Task: estimate the DFT (LDA) result for a 2D sheet of MgAl2H8 (space group P-3m1, #164) (2 layers).
Answer: E_vac − E_VBM 7.73 eV

Q: What does DFT-PBEsol give for the (11-20) face of LuF3 (space group P-3m1, #164) (3.9 Å film)?
A: The E_vac − E_VBM is 8.78 eV.

Task: estimate the PBE+D3(BJ) result for a sheet of SnSSe (space group Cm) (1 layer) (remark: doubtful).
Answer: E_vac − E_VBM 6.08 eV

Q: What does DFT-r2SCAN give for a 2D sheet of alpha-PbO (1 layer)?
A: The E_vac − E_VBM is 4.82 eV.